Q: What does PET-OMAD-S (machine-learned potential) give for Sc6S5 [C2/m]?
A: The lowest optical phonon at the zone centre (negative if imaginary) is 130.2 cm⁻¹.

Q: What does DFT-PBEsol give for TiSiC2 [Pmc2_1]?
A: The lowest optical phonon at the zone centre (negative if imaginary) is 126.2 cm⁻¹.

Q: What does DFT-PBEsol give for ordered Hf0.4Zr0.6C [C2/m]?
A: The lowest optical phonon at the zone centre (negative if imaginary) is 138.3 cm⁻¹.

Q: What does SevenNet-l3i5 (machine-learned potential) give for LaHS2 [P2_1/m]?
A: The lowest optical phonon at the zone centre (negative if imaginary) is 61.41 cm⁻¹.

Q: What does DFT-PBEsol give for GaB2P3 [Imm2]?
A: The lowest optical phonon at the zone centre (negative if imaginary) is 135.7 cm⁻¹.

Q: What does MACE-MPA-0 (machine-learned potential) give for CaZn3Ga [I4mm]?
A: The lowest optical phonon at the zone centre (negative if imaginary) is 66.77 cm⁻¹.

Q: What does DFT-PBEsol give for ZnCo2Y2 [Immm]?
A: The lowest optical phonon at the zone centre (negative if imaginary) is 123.6 cm⁻¹.

Task: estimate the DFT-PBEsol result for MgHf5N6 [C2/m].
Answer: lowest optical phonon at the zone centre (negative if imaginary) 126.6 cm⁻¹

Q: What does rVV10 give for ordered W0.4Mo0.6S1.2Se0.8 [Cm]?
A: The lowest optical phonon at the zone centre (negative if imaginary) is 57.86 cm⁻¹.

Task: estimate the MACE-MPA-0 (machine-learned potential) result for Cu4Ag3 [I4/mmm].
Answer: lowest optical phonon at the zone centre (negative if imaginary) 62.76 cm⁻¹

Q: What does DFT-PBEsol give for RhLaP [P6_3/mmc]?
A: The lowest optical phonon at the zone centre (negative if imaginary) is 12.01 cm⁻¹.

Task: estimate the DFT-PBEsol result for Ga2Rh4La3 [C2/m].
Answer: lowest optical phonon at the zone centre (negative if imaginary) 55.38 cm⁻¹

Q: What does SevenNet-0 (machine-learned potential) give for BaCuSn [C2/m] (remark: doubtful: it relaxed to a cell whose proportions differ from the given one's by over 8%)?
A: The lowest optical phonon at the zone centre (negative if imaginary) is 53.92 cm⁻¹.

Q: What does MACE-MPA-0+D3(BJ) (machine-learned potential) give for Nb2Mo2O11 [R-3m]?
A: The lowest optical phonon at the zone centre (negative if imaginary) is 30.25 cm⁻¹.

Q: What does MACE-MPA-0 (machine-learned potential) give for Ga2Cu2LaMg [P-3m1]?
A: The lowest optical phonon at the zone centre (negative if imaginary) is 72.65 cm⁻¹.

Task: estimate the DFT-PBEsol result for Ta2MoN3 [P-62m].
Answer: lowest optical phonon at the zone centre (negative if imaginary) 175.4 cm⁻¹